DFT results

We ran r²SCAN+rVV10 on Rb2DyBiSe4 in P2/m, #10 and found that its hole eff. mass (a direction) is 0.36 m₀, its effective hole mass parallel to b is 2.0 m₀ and its hole effective mass m_h* normal to the (001) plane is 5.2 m₀.
We ran r²SCAN+rVV10 on YAlSe3 in Pm and found that its effective hole mass parallel to b is 0.73 m₀, its hole effective mass along a direction 20° from [10−1] is 0.82 m₀ and its m*_h (∥ [101]) is 2.0 m₀.
When Cs3Sr2I2Cl5 in I4/mmm, #139 is calculated with r²SCAN+rVV10, the m_h* (ab plane) is 2.3 m₀.
We ran r²SCAN+U on BaAgFeF7 in Cc, #9 and found that its hole effective mass along a* is 31 m₀.
When C16H24O6 in P-1, #2 is calculated with r²SCAN+rVV10, the valence-band hole effective mass at an angle of 16° to the reciprocal axis a* is 2.9 m₀ and the effective hole mass parallel to b is 3.3 m₀.
When CaSO4 in I4_1/amd, #141 is calculated with r2SCAN, the m_h* (ab plane) is 2.9 m₀ and the m*_h,∥c is 10 m₀.
When CsVS2 in C2/c, #15 is calculated with r²SCAN+rVV10, the m*_h,∥c is 1.9 m₀ and the hole effective mass along a* is 11 m₀.
We ran r2SCAN on CsAg(SeO4)2 in C2/m, #12 and found that its effective hole mass parallel to b is 1.3 m₀ and its valence-band hole effective mass at an angle of 19° to the reciprocal axis a* is 5.9 m₀.
When Gd2O2(SO4) in C2/c, #15 is calculated with r2SCAN, the effective hole mass parallel to b is 1.6 m₀ and the m*_h,∥c is 2.4 m₀.
We ran r2SCAN on YAlS3 in Pnma, #62 and found that its effective hole mass parallel to b is 0.49 m₀, its hole eff. mass (a direction) is 1.4 m₀ and its m*_h,∥c is 1.7 m₀.
We ran r²SCAN+rVV10 on C3H6N2O4 in P2_1/c, #14 and found that its effective hole mass parallel to b is 15 m₀, its hole effective mass along a direction 14° from [10−1] is 21 m₀ and its hole effective mass along a direction 17° from [101] is 40 m₀.
We ran r²SCAN+U on MnAuPaO6 in P4_2nm, #102 and found that its m_h* (ab plane) is 0.92 m₀.
We ran r2SCAN on CsBr2F7 in P21/c and found that its effective hole mass parallel to b is 15 m₀, its valence-band hole effective mass at an angle of 7° to c is 15 m₀ and its valence-band hole effective mass at an angle of 7° to the reciprocal axis a* is 42 m₀.
When HfP2Se6 in Fdd2, #43 is calculated with r²SCAN+rVV10, the m*_h,∥c is 1.0 m₀, the hole eff. mass (a direction) is 3.3 m₀ and the effective hole mass parallel to b is 3.3 m₀.
We ran r2SCAN on SrSiO3 in Pna2_1, #33 and found that its effective hole mass parallel to b is 8.1 m₀, its hole eff. mass (a direction) is 14 m₀ and its m*_h,∥c is 15 m₀.
When Ag4MgF6 in P4/mnc, #128 is calculated with r2SCAN, the m_h* (ab plane) is 4.2 m₀ and the m*_h,∥c is 12 m₀.
When Na3MoF7 in Cm, #8 is calculated with r²SCAN+U, the effective hole mass parallel to b is 22 m₀ and the valence-band hole effective mass at an angle of 15° to c is 25 m₀.
When Ca2V(HPO4)2(PO4)·H2O in C2/c, #15 is calculated with r²SCAN+U, the m*_h (∥ [101]) is 5.2 m₀.
We ran r2SCAN on Tl2AgBiF6 in C2/m and found that its valence-band hole effective mass at an angle of 2° to the reciprocal axis a* is 0.69 m₀, its valence-band hole effective mass at an angle of 2° to c is 1.9 m₀ and its effective hole mass parallel to b is 2.3 m₀.
We ran r2SCAN on PdCrO4 in C2/c, #15 and found that its m*_h (∥ [10−1]) is 1.0 m₀, its m*_h (∥ [101]) is 2.3 m₀ and its effective hole mass parallel to b is 18 m₀.
We ran r²SCAN+rVV10 on RbLiGeBr4 in P2_1/m, #11 and found that its effective mass of holes at 4° to the a-axis is 1.4 m₀, its effective hole mass parallel to b is 3.1 m₀ and its effective mass of holes at 4° to the ab-plane normal is 9.0 m₀.
We ran r²SCAN+rVV10 on Rb2TlInCl4 in P2/m, #10 and found that its effective hole mass parallel to b is 4.2 m₀, its hole effective mass along a direction 4° from [10−1] is 5.2 m₀ and its hole effective mass along a direction 3° from [101] is 6.5 m₀.
We ran r²SCAN+rVV10 on K4Na2BiAs in P-6m2, #187 and found that its m_h* (ab plane) is 1.3 m₀ and its m*_h,∥c is 43 m₀.
When LaY2ScSe6 in R3, #146 is calculated with r²SCAN+rVV10, the m_h* (ab plane) is 1.5 m₀ and the m*_h,∥c is 0.63 m₀.